formula; symmetry; system; observed; method; remark; result
CdCaRb2F6; Fm-3m; -; -; DD-RSH-CAM; -; "calculated maximum bandgap in the neighbourhood of the Fermi energy 11.36 eV; calculated energy gap between occupied and unoccupied states 11.36 eV"
ordered Cd0.4Zn0.6S; Cm; substitutional antimony impurity at the sulfur site (next to 4 Zn), 1 out of 15; -; HSE06; doubtful: the run may have ended in a false, metastable or unconverged electronic or spin state; "calculated maximum bandgap in the neighbourhood of the Fermi energy 1.540 eV; net μ_spin per cell 0.000 Bohr magnetons; highest spin magnetic moment among all atomic sites 0.000 Bohr magnetons"
Cd2HgSSe2; P3m1; Sb substituting for Se (next to 1 Cd and 3 Hg), 1 in 8; -; HSE06; doubtful; "calculated maximum bandgap in the neighbourhood of the Fermi energy 0.362 eV; net μ_spin per cell 0.000 Bohr magnetons; highest spin magnetic moment among all atomic sites 0.000 Bohr magnetons"
ordered Ga0.75Al0.25Se; P3m1; -; -; PBEsol+D3(BJ); -; "calculated maximum bandgap in the neighbourhood of the Fermi energy 0.948 eV; calculated energy gap between occupied and unoccupied states 0.948 eV"
stibnite antimony trisulfide; Pnma; -; band gap 1.7 eV (antimonite); HSE06; -; "calculated maximum bandgap in the neighbourhood of the Fermi energy 1.828 eV; calculated energy gap between occupied and unoccupied states 1.828 eV"
Cu3K3P2; R-3m; -; -; HSE06; -; "calculated maximum bandgap in the neighbourhood of the Fermi energy 2.107 eV; calculated energy gap between occupied and unoccupied states 2.107 eV"
FeCaSbO5; C2/c; neutral calcium vacancy, periodic cell with 32 atoms; -; r2SCAN; -; "calculated maximum bandgap in the neighbourhood of the Fermi energy 0.880 eV; calculated energy gap between occupied and unoccupied states 0.000 eV"
VNCl4; P-1; -; -; vdW-DF2; -; "calculated maximum bandgap in the neighbourhood of the Fermi energy 1.199 eV; calculated energy gap between occupied and unoccupied states 1.199 eV"